First-principles data

| formula | space group | system | theory | remark | electron effective mass [m_0] |
|---|---|---|---|---|---|
| NbVO5 | P21/m | - | vdW-DF | - | 2.01 |
| Hf2ZrSnS8 | C2/m | sheet, 1 layer | BEEF-vdW | - | 0.40 |
| Pb2CdSeTe2 | C2/m | - | TM | - | 0.22 |
| Pb3Hg3SeTe2S3 | Cm | - | r²SCAN | - | 0.19 |
| S | C2221 | - | HSE06+D3(BJ) | - | 0.68 |
| Rb2PoCl6 | I4/m | - | r²SCAN | - | 0.75 |
| Li2TlCl3 | P-4m2 | - | LDA | - | 0.43 |
| Al2Ga4P5As | P1 | - | r²SCAN+D3(BJ)-ATM | - | 0.40 |
| Ga2SnI6 | R3 | - | LDA | - | 0.47 |
| Pb5S3Se2 | I4/mmm | - | r²SCAN | - | 0.17 |
| CaCu3Si4O12 | Im-3 | - | PBEsol | doubtful | 6.86 |
| Cu4Mg2SiGeSe4S4 | Amm2 | - | PBEsol | - | 0.16 |
| Cu2CrS4 | I-42m | - | r²SCAN+rVV10 | - | 1.59 |
| ordered Mg0.5Zn0.5Sn2O3 | Cm | atomically thin sheet, 1 layer | HSE06+D3 | - | 0.87 |
| Sr2CdTeO6 | C2/m | - | mBEEF | - | 0.39 |
| Cs2CaSe2 | Ibam | - | HISS+SOC | - | 0.32 |
| Rb2SiH5F | I4mm | - | revTPSS | - | 0.60 |
| ordered Cs0.5Rb1.5NaAs | P3m1 | - | r²SCAN | - | 0.15 |
| RbPt2Se3 | R-3m | - | r²SCAN | - | 0.38 |
| HfTeSe4 | C2/m | atomically thin sheet, 1 layer | r²SCAN+D3(BJ) | doubtful | 0.17 |
| LaH2I | R-3m | atomically thin sheet, 2 layers | r²SCAN+D3(BJ) | - | 1.40 |
| Bi2S2Te | R-3m | - | r²SCAN+D3(BJ) | - | 0.19 |
| InAl2AsSb2 | Imm2 | - | TASK | - | 0.19 |
| Pd5O8 | F-43m | - | HSE06 | - | 0.87 |
| Zn2HfSnO6 | P21/c | - | r²SCAN | - | 0.29 |
| SiAsS | P-1 | atomically thin sheet, 4 layers | r²SCAN+D3(BJ) | - | 0.39 |
| double perovskite Ca2CoTeO6 | - | - | r²SCAN | doubtful: the cell isn't fully relaxed | 2.16 |
| AgAlSeS | I212121 | - | r²SCAN | - | 0.21 |
| ordered Ga2Si0.5Ge0.5Se | I-4 | - | r²SCAN | - | 0.07 |
| LiSr4Ta2NbO12 | I4/mmm | - | mBEEF | - | 0.94 |
| Hf4PtS10 | C2/m | sheet, 1 layer | rVV10 | - | 0.72 |
| KRbSn2S2O | C2/m | - | SCAN | - | 0.26 |